Calculated properties

Be2Te7Cl6 [Pnnm], S on Cl's site, site 8h at 0.14 0.15 0.15
functional: r2SCAN+rVV10 with HSE06 band edges
zero-phonon energy for electron capture at a centre of charge 0: 1.23 eV
Franck-Condon shift d$_{FC}$ for capture of an electron by a center of charge 0: 0.52 eV
mean phonon energy ħω for electron capture at q = 0: 13 meV
lower limit on the Huang–Rhys factor for electron capture by a center of charge 0: 39.5
classical barrier for nonradiative electron capture in the 0 charge state: 0.25 eV
peak emission energy E$_{em}$ for electron capture at charge 0 (if radiative): 0.71 eV

ZrSiO4 [I41/amd], Al on Si's site next to Y on Zr's site
functional: DFT-r2SCAN
lowest energy found relative to the nearest-neighbour configuration for defects 4.68 Å apart in charge state -2: -0.25 eV

LaSb$_3$Te$_6$ [P2$_1$/m], tellurium vacancy, site 2e, (x, y, z) = (0.13, 0.25, 0.48), μ limit with the lowest defect E$_{form}$
functional: r2SCAN+rVV10 with HSE06 band edges
remark: further charges may be stable
charge-state +2 formation energy (E$_F$ at the VB maximum): 0.76 eV
charge-state +1 formation energy (E$_F$ at the VB maximum): 1.24 eV
charge-state 0 formation energy (E$_F$ at the VB maximum): 1.32 eV

WZnBa$_2$O$_6$(100) slab [Fm$\bar{3}$m], ZnWO$_4$-terminated, with O beneath, from the bulk band edges
functional: DFT-HSE06
electron affinity (EA): 3.2 eV

Sn$_2$Be$_2$As$_3$P(11$\bar{1}$) slab [C2], As-terminated, with Be beneath, from the bulk band edges
functional: DFT-HSE06
E$_{vac}$ − E$_{VBM}$: 5.2 eV

Ba5Mn3O12F [P63/m], (10-11) surface, ending in half a plane of O over Ba, half a plane of O and O
functional: r2SCAN+U
surface energy: 0.6 J/m2

AuRhS2 [R-3m], (01-15) surface, ending in half a plane of Au over S, from the bulk band edges
functional: DFT-r2SCAN
E$_{vac}$ − E$_{VBM}$: 5.7 eV

GaBiO$_3$(100) slab [Pcca], terminated by half a plane of O, with O and BiGa beneath, from the bulk band edges
functional: DFT-r2SCAN
E$_{vac}$ − E$_{VBM}$: 5.9 eV